Crystal  Case  Method  Remark  Mean ICOHP of the intact back bonds to Ir, O before the modification (surface Ir bonded to 1 Cl of the added atoms) [eV]  Mean ICOHP of the intact back bonds to Ir, O after the modification (surface Ir bonded to 1 Cl of the added atoms) [eV]
Ir(111), with a quarter layer of O in fcc hollows (2×2), after adsorbing 15.7 Cl per nm²  1.02 nm^2 surface supercell  r2SCAN+rVV10  a rebuilt layer, which a real surface needn't reach; from a provisional projection  -1.49  -1.59